First-principles data

bare W(110), (cyclopentadienyl)tris(dimethylamido)hafnium adsorbed on a full inhibitor layer of hexafluoroacetylacetone (enol) (bound by Hhfac → C5HO2F6* + ½ H2; 2.0 per nm²), 1.48 nm² cell by r²SCAN+rVV10 => shortest distance from the molecule's H to the surface's W 2.40 Å, Hf height of the precursor above the pristine layer's top heavy atom 2.0 Å, adsorbate net charge from Bader analysis 0.25 e